At the r2SCAN+rVV10 level, P42/mnm IrO2(100) on P6/mmm ScB2(10-11) shows a work of separation of 4.87 J/m², a shortest distance across of 1.43 Å and a contact potential of 2.27 eV.